Calculated properties

SnPbSi2Te6 [P312] / r2SCAN+rVV10+SOC (remark: doubtful: the cell and its end members may not have kept one structure) / ΔH_mix relative to SnSiTe₃ (P-31m) and PbSiTe₃ (P-31m): -12.83 meV/atom
Y₂InS (yttrium indium sulfide) [R-3m] / PET-OMat-S (machine-learned potential) / min. optical phonon freq. at Γ (imag. as negative): 95.07 cm^-1